DFT results

Q: What does RPBE give for the (010) surface of C3Nb2Zr (Immm, No. 71) (remark: on (010), N next to Zr, H to C)?
A: The RPBE dissociative adsorption energy of NH3 (adjacent fragments) is 0.26 eV.

Task: estimate the RPBE result for the (110) surface of Heusler Co2TiSn (Fm-3m) (remark: on (110), nearest to Co).
Answer: RPBE dissociative adsorption energy of NH3 (adjacent fragments) -1.39 eV

Q: What does RPBE give for the (10-110) surface of CN4Ti5 (R-3m, No. 166) (remark: on (1 0 −1 10), N next to Ti, H to N)?
A: The RPBE dissociative adsorption energy of NH3 (adjacent fragments) is 0.59 eV.